Simulation summary

Crystal  Case  Functional  Remark  Result
bare TiN(100)  reaction iPrOH → C3H7O* + H* (by C-H scission, with the H going to the surface's N; iPrOH = isopropanol), 1.16 nm² cell  RPBE//r2SCAN+rVV10  r2SCAN+rVV10 missed its lab check on barriers; its electronic state is in doubt  energy barrier with respect to the adsorbed state 1.56 eV; saddle-point energy relative to the isolated reactants 1.49 eV
amorphous HfO2 with 6.7 OH per nm²  reaction O-H* + Hf(MeCp)2Me(OMe) → O-Hf(MeCp)2Me* + MeOH (Hf(MeCp)2Me(OMe) = methoxo(methyl)bis(methylcyclopentadienyl)hafnium), 1.19 nm² cell  rev-vdW-DF2//r2SCAN+rVV10  r2SCAN+rVV10 missed its lab check on barriers; a lower path may exist; one patch of a glass that a learned potential made  energy barrier with respect to the adsorbed state 0.82 eV; saddle-point energy relative to the isolated reactants -0.49 eV
α-cristobalite SiO2(101) with single silanols (one OH per surface Si) at 4.9 per nm²  reaction O-H* + VO(OiPr)3 → O-VO(OiPr)2* + iPrOH (first ligand exchange), 1.63 nm² cell  ωB97M-V//r2SCAN+rVV10  r2SCAN+rVV10 missed its lab check on barriers  activation energy with respect to the adsorbed reactant 0.84 eV; energy of the transition state above the separated reactants -0.59 eV; backward barrier from the adsorbed products 0.17 eV; E_a,overall incl. desorption (largest energy increase from any state to a later one) 0.84 eV
amorphous Al2O3 surface bearing 7.2 OH groups per nm²  reaction O-H* + Ru(EtCp)(NC4H4) → O-Ru(NC4H4)* + EtCpH (Ru(EtCp)(NC4H4) = (ethylcyclopentadienyl)(pyrrolyl)ruthenium), 1.11 nm² cell  HSE06-D3(BJ)//r2SCAN+rVV10  r2SCAN+rVV10 missed its lab check on barriers; a lower path may exist; one patch of a glass that a learned potential made; the slab has a lower form  energy barrier with respect to the adsorbed state 2.86 eV; saddle-point energy relative to the isolated reactants 0.79 eV
2×1-reconstructed Si(001), otherwise H-terminated  reaction Si3H8(g) → Si2H5* + SiH3* (dissociative adsorption) at the two atoms of one dimer (bare Ge and bare Ge), 2.36 nm² cell  HSE06-D3(BJ)//r2SCAN+rVV10  r2SCAN+rVV10 missed its lab check on barriers  activation energy with respect to the adsorbed reactant 0.29 eV; energy of the transition state above the separated reactants -0.49 eV; reverse activation barrier E_a(rev) 2.08 eV; overall energy barrier (largest rise from any state to a later one) 0.29 eV
Si(100)-(2×1), with one H on each dimer atom  reaction Si-H* + SiH3(NSi2H6) → Si-NSi2H6* + SiH4 (ligand's swap with surface hydrogen), 1.18 nm² cell  HSE06-D3(BJ)//r2SCAN+rVV10  not checked against measurements; the saddle covers only part of the step  ΔE‡ relative to the adsorbed reactants 1.54 eV; ΔE_TS (vs. separated reactants) 0.90 eV; backward activation energy from the adsorbed product complex 1.48 eV; overall ΔE‡ including the desorption step (greatest rise from any state to any that follows it) 1.54 eV
clean AlN(11-20)  reaction NH3(g) → NH2* + H* (dissociative adsorption; NH2 goes to the Al atom and H to the N atom) at two bonded surface atoms (bare Al and bare N), 1.07 nm² cell  r2SCAN+rVV10  this method missed its lab check on barriers  activation energy with respect to the adsorbed reactant 1.29 eV; energy of the transition state above the separated reactants -0.70 eV; reverse activation barrier E_a(rev) 0.91 eV
Ge(100)(2×1) with two Br atoms per dimer (one on each Ge)  etch step (*Ge)2(*GeBr)GeBr + HBr(g) → (*Ge)(*GeBr)GeBr2 + *GeH (HBr breaking the Ge-Ge back bond), 1.28 nm² cell  HSE06-D3(BJ)//r2SCAN+rVV10  r2SCAN+rVV10 missed its lab check on barriers; a higher saddle may lie on the way; a lower path may exist  reaction barrier measured from the adsorbed initial state 1.75 eV; ΔE_TS vs. isolated reactants 1.52 eV; backward barrier 1.05 eV; overall energy barrier (largest rise from any state to a later one) 1.75 eV
clean C54-TiSi2(001)  reaction MoO2Cl2 → MoOCl* + O* + Cl* (in which further bonds part too), 1.57 nm² cell  r2SCAN+rVV10  this method missed its lab check on barriers; a lower path may exist; other bonds change too; the slab has a lower form  energy barrier with respect to the adsorbed state 0.18 eV; saddle-point energy relative to the isolated reactants -5.33 eV
4H-SiC(0001), with one OH on each top Si atom  reaction O-H* + SiMe3(NMe2) → O-SiMe3* + HNMe2 (first ligand exchange), 0.98 nm² cell  RPBE//r2SCAN+rVV10  r2SCAN+rVV10 missed its lab check on barriers; on the hexagonally stacked one of this polytype's two terraces  activation energy with respect to the adsorbed reactant 2.45 eV; energy of the transition state above the separated reactants 2.86 eV; backward barrier from the adsorbed products 2.35 eV; E_a,overall incl. desorption (largest energy increase from any state to a later one) 2.86 eV
bare W(110)  reaction SiH4 → SiH3* + H* (dissociative adsorption), 1.13 nm² cell  r2SCAN+rVV10  this method missed its lab check on barriers  activation energy with respect to the adsorbed reactant 0.02 eV; energy of the transition state above the separated reactants -3.12 eV; reverse activation barrier E_a(rev) 0.40 eV
a-WO3 with 4.1 OH/nm² (W native oxide model)  reaction O-H* + HfCl4 → O-HfCl3* + HCl, 1.46 nm² cell  r2SCAN+rVV10  this method missed its lab check on barriers; one patch of a glass that a learned potential made  energy barrier with respect to the adsorbed state 0.46 eV; saddle-point energy relative to the isolated reactants -0.82 eV
clean Ru(0001)  reaction HfCp2Cl2 → C10H9Cl2Hf* + H* (by C-H scission; HfCp2Cl2 = dichlorobis(cyclopentadienyl)hafnium), 1.01 nm² cell  optB88-vdW//r2SCAN+rVV10  r2SCAN+rVV10 missed its lab check on barriers; a higher saddle may lie on the way; a lower path may exist; other bonds change too  energy barrier with respect to the adsorbed state 0.22 eV; saddle-point energy relative to the isolated reactants -1.38 eV; largest on-path barrier, referenced to a local minimum along the path 0.21 eV
amorphous Si3N4 with 4.3 NH2 and 4.3 NH per 100 Å² of surface  reaction PH2(tBu) → C4H10P* + H* (by P-H scission, with the H going to the surface's N, opening one of the surface's Si-N bonds; PH2(tBu) = (tert-butyl)phosphine), 1.16 nm² cell  ωB97M-V//r2SCAN+rVV10  r2SCAN+rVV10 missed its lab check on barriers; its edge-sharing tetrahedra may be unusually reactive; one patch of a glass that a learned potential made; the slab has a lower form  energy barrier with respect to the adsorbed state 1.89 eV; saddle-point energy relative to the isolated reactants 1.30 eV